Computed values

binary-encounter-Bethe (BEB) theory on G0W0 levels//ωB97X-D3(BJ) gives gaseous ScCl2(SH) (name: dichloro(sulfanyl)scandium) (remark: not checked against measurements) an electron collisional ionisation rate coefficient in a Maxwellian plasma with kT_e = 2 eV of 3.6e-16 m³/s, an electron collisional ionisation rate coefficient in a Maxwellian plasma with kT_e = 3 eV of 3.3e-15 m³/s, an electron collisional ionisation rate coefficient in a Maxwellian plasma with kT_e = 5 eV of 2.2e-14 m³/s and an electron collisional ionisation rate coefficient in a Maxwellian plasma with kT_e = 10 eV of 1.1e-13 m³/s. binary-encounter-Bethe (BEB) theory on G0W0 levels//ωB97X-D3(BJ) gives gaseous ZrCl3(OAc) (name: (acetato)trichlorozirconium) (remark: not checked against measurements) an electron collisional ionisation rate coefficient in a Maxwellian plasma with kT_e = 2 eV of 3.1e-16 m³/s, an electron collisional ionisation rate coefficient in a Maxwellian plasma with kT_e = 3 eV of 3.2e-15 m³/s, an electron collisional ionisation rate coefficient in a Maxwellian plasma with kT_e = 5 eV of 2.5e-14 m³/s and an electron collisional ionisation rate coefficient in a Maxwellian plasma with kT_e = 10 eV of 1.4e-13 m³/s. binary-encounter-Bethe (BEB) theory on G0W0 levels//ωB97X-D3(BJ) gives gaseous CrCp(OH) (name: (cyclopentadienyl)(hydroxo)chromium) (remark: not checked against measurements) an electron collisional ionisation rate coefficient in a Maxwellian plasma with kT_e = 2 eV of 7.5e-16 m³/s, an electron collisional ionisation rate coefficient in a Maxwellian plasma with kT_e = 3 eV of 4.9e-15 m³/s, an electron collisional ionisation rate coefficient in a Maxwellian plasma with kT_e = 5 eV of 2.7e-14 m³/s and an electron collisional ionisation rate coefficient in a Maxwellian plasma with kT_e = 10 eV of 1.3e-13 m³/s. binary-encounter-Bethe (BEB) theory on G0W0 levels//ωB97X-D3(BJ) predicts that gaseous BMe2(OSiMe3) (name: dimethyl(trimethylsiloxy)borane) (remark: not checked against measurements) has an electron collisional ionisation rate coefficient in a Maxwellian plasma with kT_e = 2 eV of 3.5e-16 m³/s, an electron collisional ionisation rate coefficient in a Maxwellian plasma with kT_e = 3 eV of 3.5e-15 m³/s, an electron collisional ionisation rate coefficient in a Maxwellian plasma with kT_e = 5 eV of 2.6e-14 m³/s and an electron collisional ionisation rate coefficient in a Maxwellian plasma with kT_e = 10 eV of 1.5e-13 m³/s. binary-encounter-Bethe (BEB) theory on G0W0 levels//ωB97X-D3(BJ) predicts that gaseous WI (name: tungsten monoiodide) (remark: not checked against measurements) has an electron collisional ionisation rate coefficient in a Maxwellian plasma with kT_e = 2 eV of 1.3e-15 m³/s, an electron collisional ionisation rate coefficient in a Maxwellian plasma with kT_e = 3 eV of 7.7e-15 m³/s, an electron collisional ionisation rate coefficient in a Maxwellian plasma with kT_e = 5 eV of 3.6e-14 m³/s and an electron collisional ionisation rate coefficient in a Maxwellian plasma with kT_e = 10 eV of 1.3e-13 m³/s. binary-encounter-Bethe (BEB) theory on G0W0 levels//ωB97X-D3(BJ) gives gaseous MoO2Cl(OH) (name: chloro(hydroxo)dioxomolybdenum) (remark: not checked against measurements) an electron collisional ionisation rate coefficient in a Maxwellian plasma with kT_e = 2 eV of 1.3e-16 m³/s, an electron collisional ionisation rate coefficient in a Maxwellian plasma with kT_e = 3 eV of 1.5e-15 m³/s, an electron collisional ionisation rate coefficient in a Maxwellian plasma with kT_e = 5 eV of 1.2e-14 m³/s and an electron collisional ionisation rate coefficient in a Maxwellian plasma with kT_e = 10 eV of 7.2e-14 m³/s. binary-encounter-Bethe (BEB) theory on G0W0 levels//ωB97X-D3(BJ) predicts that gaseous Si(SiH3) (name: (silyl)silicon) (remark: not checked against measurements) has an electron collisional ionisation rate coefficient in a Maxwellian plasma with kT_e = 2 eV of 7.6e-16 m³/s, an electron collisional ionisation rate coefficient in a Maxwellian plasma with kT_e = 3 eV of 4.5e-15 m³/s, an electron collisional ionisation rate coefficient in a Maxwellian plasma with kT_e = 5 eV of 2.2e-14 m³/s and an electron collisional ionisation rate coefficient in a Maxwellian plasma with kT_e = 10 eV of 8.9e-14 m³/s. binary-encounter-Bethe (BEB) theory on G0W0 levels//ωB97X-D3(BJ) predicts that gaseous GaH(NH3) (name: amminehydridogallium) (remark: not checked against measurements) has an electron collisional ionisation rate coefficient in a Maxwellian plasma with kT_e = 2 eV of 1.1e-15 m³/s, an electron collisional ionisation rate coefficient in a Maxwellian plasma with kT_e = 3 eV of 5e-15 m³/s, an electron collisional ionisation rate coefficient in a Maxwellian plasma with kT_e = 5 eV of 2.1e-14 m³/s and an electron collisional ionisation rate coefficient in a Maxwellian plasma with kT_e = 10 eV of 7.5e-14 m³/s. binary-encounter-Bethe (BEB) theory on Hartree-Fock orbitals with an ωB97M-V threshold predicts that gaseous CoCp(SMe2) (name: (cyclopentadienyl)(dimethyl sulfide)cobalt) (remark: not checked against measurements) has an electron collisional ionisation rate coefficient in a Maxwellian plasma with kT_e = 2 eV of 1.5e-15 m³/s, an electron collisional ionisation rate coefficient in a Maxwellian plasma with kT_e = 3 eV of 7.6e-15 m³/s, an electron collisional ionisation rate coefficient in a Maxwellian plasma with kT_e = 5 eV of 3.7e-14 m³/s and an electron collisional ionisation rate coefficient in a Maxwellian plasma with kT_e = 10 eV of 1.7e-13 m³/s. binary-encounter-Bethe (BEB) theory on G0W0 levels//ωB97X-D3(BJ) predicts that gaseous GaCl(OH)2 (name: chlorodihydroxogallium) (remark: not checked against measurements) has an electron collisional ionisation rate coefficient in a Maxwellian plasma with kT_e = 2 eV of 1.2e-16 m³/s, an electron collisional ionisation rate coefficient in a Maxwellian plasma with kT_e = 3 eV of 1.3e-15 m³/s, an electron collisional ionisation rate coefficient in a Maxwellian plasma with kT_e = 5 eV of 1e-14 m³/s and an electron collisional ionisation rate coefficient in a Maxwellian plasma with kT_e = 10 eV of 5.9e-14 m³/s. binary-encounter-Bethe (BEB) theory on G0W0 levels//ωB97X-D3(BJ) predicts that gaseous MoClBr2 (name: dibromochloromolybdenum) (remark: not checked against measurements) has an electron collisional ionisation rate coefficient in a Maxwellian plasma with kT_e = 2 eV of 5.5e-16 m³/s, an electron collisional ionisation rate coefficient in a Maxwellian plasma with kT_e = 3 eV of 4.5e-15 m³/s, an electron collisional ionisation rate coefficient in a Maxwellian plasma with kT_e = 5 eV of 2.8e-14 m³/s and an electron collisional ionisation rate coefficient in a Maxwellian plasma with kT_e = 10 eV of 1.4e-13 m³/s. binary-encounter-Bethe (BEB) theory on G0W0 levels//ωB97X-D3(BJ) gives gaseous CoBr(CO)3 (name: bromotricarbonylcobalt) (remark: not checked against measurements; a ground state's spin is unsure) an electron collisional ionisation rate coefficient in a Maxwellian plasma with kT_e = 2 eV of 5.3e-16 m³/s, an electron collisional ionisation rate coefficient in a Maxwellian plasma with kT_e = 3 eV of 3.6e-15 m³/s, an electron collisional ionisation rate coefficient in a Maxwellian plasma with kT_e = 5 eV of 2.1e-14 m³/s and an electron collisional ionisation rate coefficient in a Maxwellian plasma with kT_e = 10 eV of 1e-13 m³/s.